DFT results

Compound & Symmetry & System & Method & Remark & Result \\
\hline
C54 TiSi$_{2}$ & - & vacancy on the Ti sublattice & PBEsol & not checked against measurements & relaxation volume -3.5 Å³; biaxial strain coefficient of the formation energy, (001) plane, tensile strain positive 71 meV/%; formation energy change per unit tensile strain under [100] uniaxial stress 48 meV/% \\
orthorhombic YSi & Cmcm, no. 63 & vacancy on the Si sublattice & r2SCAN & - & point-defect relaxation volume from a 96-site supercell calculation 0.1 Å³ \\
GaN & - & complex formed by an Al atom occupying a Ga lattice site and interstitial F, ground-state structure at each charge state q & r2SCAN & not checked against measurements & defect relaxation volume in charge state -1 at E$_{F}$ = E$_{VBM}$ 6.2 Å³; trace of the relaxation volume tensor for q = -1, E$_{F}$ at the CBM 0.5 Å³; dE_f/dε_∥ ((001) biaxial strain, tension positive, charge state -1, E$_{F}$ = E$_{VBM}$) -79 meV/%; dE_f/dε for uniaxial stress ∥ [100] (ε > 0 in tension, q = -1, E$_{F}$ = E$_{VBM}$, min. over orientations) -37 meV/%; strain coefficient of the formation energy (tension positive) for uniaxial loading along [100] with free lateral relaxation, most positive over orientations, charge -1, Fermi level at E$_{V}$ -21 meV/% \\
4H-SiC & - & Be atom occupying a Si lattice site, ground-state structure at each charge state q & HSE06 & not checked against measurements & defect relaxation volume in charge state -1 at E$_{F}$ = E$_{VBM}$ 0.0 Å³; trace of the relaxation volume tensor for q = -1, E$_{F}$ at the CBM -0.4 Å³; dE_f/dε_∥ ((001) biaxial strain, tension positive, charge state -1, E$_{F}$ = E$_{VBM}$) 42 meV/%; dE_f/dε for uniaxial stress ∥ [100] (ε > 0 in tension, q = -1, E$_{F}$ = E$_{VBM}$, min. over orientations) 3 meV/%; strain coefficient of the formation energy (tension positive) for uniaxial loading along [100] with free lateral relaxation, most positive over orientations, charge -1, Fermi level at E$_{V}$ 24 meV/% \\
hexagonal La2O3 & P-3m1 & Cr on La's site, in its lowest form at each charge & r2SCAN & not checked against measurements & defect relaxation volume in charge state +1 at E$_{F}$ = E$_{VBM}$ -1.6 Å³; trace of the relaxation volume tensor for q = +1, E$_{F}$ at the CBM -1.3 Å³ \\
rutile GeO$_{2}$ & - & Al atom occupying a Ge lattice site, ground-state structure at each charge state q & HSE06 & not checked against measurements & defect relaxation volume in charge state -1 at E$_{F}$ = E$_{VBM}$ -0.1 Å³; trace of the relaxation volume tensor for q = -1, E$_{F}$ at the CBM -8.5 Å³; dE_f/dε_∥ ((001) biaxial strain, tension positive, charge state -1, E$_{F}$ = E$_{VBM}$) -4 meV/%; formation energy strain slope, uniaxial tension ∥ [100], q = -1, E$_{F}$ − E$_{VBM}$ = 0 -1 meV/% \\
hcp Co & P6$_{3}$/mmc, no. 194 & substitutional Si & PBEsol & the same calculation in RPBE missed its lab check & relaxation volume -0.6 Å³; biaxial strain coefficient of the formation energy, (001) plane, tensile strain positive 17 meV/%; formation energy change per unit tensile strain under [100] uniaxial stress 5 meV/% \\
ZnO & - & complex formed by an Al atom occupying a Zn lattice site and a vacancy on the Zn sublattice, ground-state structure at each charge state q & DD-r²SCAN & not checked against measurements & relaxation volume in charge state 0 -1.0 Å³; biaxial strain coefficient of the formation energy, (001) plane, tensile strain positive, charge state q = 0 -6 meV/%; dE_f/dε for uniaxial stress ∥ [100] (ε > 0 in tension, q = 0, min. over orientations) -15 meV/%; maximum ∂E$_{form}$/∂ε over orientations, uniaxial tension along [100] with lateral relaxation, charge state 0 10 meV/% \\
TiN & - & interstitial H, lowest-energy structure on the migration pathway & RPBE & a rival form or path lies close; not checked against measurements & relaxation volume 3.0 Å³ \\
Rh & Fm-3m & Au on Rh's site & r2SCAN & the same calculation in PBEsol missed its lab check & relaxation volume 3.6 Å³; biaxial strain coefficient of the formation energy, (111) plane, tensile strain positive -92 meV/%; formation energy change per unit tensile strain under [100] uniaxial stress -24 meV/% \\
o-HfO$_{2}$ & Pca2$_{1}$, no. 29 & vacancy on the O sublattice, ground-state structure at each charge state q & HSE06 & not checked against measurements & defect relaxation volume in charge state +1 at E$_{F}$ = E$_{VBM}$ -0.9 Å³; trace of the relaxation volume tensor for q = +1, E$_{F}$ at the CBM 0.5 Å³ \\
beta-Si$_{3}$N$_{4}$ & P6$_{3}$/m, no. 176 & complex formed by a Mg atom occupying a Si lattice site and an O atom occupying a N lattice site, ground-state structure at each charge state q & DD-r²SCAN & not checked against measurements & defect relaxation volume in charge state +1 at E$_{F}$ = E$_{VBM}$ 8.4 Å³; trace of the relaxation volume tensor for q = +1, E$_{F}$ at the CBM 10.7 Å³ \\